Simulation summary

According to r2SCAN+rVV10, C38H34N6 (space group P-1, No. 2) has a nearest-neighbour H–N distance of 1.01 Å, a nearest-neighbour C–H distance of 1.08 Å, a nearest-neighbour C–N distance of 1.29 Å and a nearest-neighbour spacing d(C–C) of 1.37 Å.
At the DFT (r2SCAN) level, BaAlSiF (space group P4/nmm, No. 129) shows a cell volume per atom of 21.8 Å³/atom.
According to DFT (r2SCAN), CaFe4As3 (space group Pnma) has a resistivity × MFP, worst axis of 64.4 ×10⁻¹⁶ Ω m².
According to DFT (r2SCAN), Nb5GaSb2 (space group I4/mcm) has an interband ε2 at 0.5 eV of 72, an interband ε2 at 0.75 eV of 51, an interband ε2 at 1 eV of 39, an interband ε2 at 1.25 eV of 31, an interband ε2 at 1.5 eV of 30 and an interband ε2 at 2 eV of 23.